First-principles data

We ran HSE06@PBE on Ag3Cl2F (I4/mmm) and found that its calculated Eg is 2.04 eV.
We ran DFT (LDA) on RhCu (Pm-3m) (at 12 GPa) and found that its calculated Eg is 0.00 eV.
We ran DFT (LDA) on Ti2CO2 (I-4m2) (+2.4% isotropic strain within the (110) plane) and found that its calculated Eg is 0.80 eV.
We ran DFT (PBE) on cubic perovskite CsPbBr3 and found that its calculated Eg is 1.52 eV.
We ran GW (G₀W₀@PBEsol) on CuPt-ordered InAlP2 and found that its calculated Eg is 1.96 eV. Experimentally, Al0.5In0.5P (alloy, F-43m) has a smallest direct gap of 2.61 eV (film, 6e+17 carriers per cm³, p-type cladding layer in laser structure, photoreflectance).
When LiNa7O4 (C2/m) (fixed LiAg7O4 cell) is calculated with AM05, the calculated Eg is 0.99 eV.
When Sn2Si3O10 (C2) is calculated with DFT (PBE) (remark: doubtful: it relaxed to a cell whose proportions differ from the given one's by over 8%), the calculated Eg is 3.02 eV.
We ran rev-vdW-DF2 on BAs (P-6m2) and found that its calculated Eg is 0.51 eV. When BAs (zincblende, F-43m) is measured, the band gap is 1.82 eV.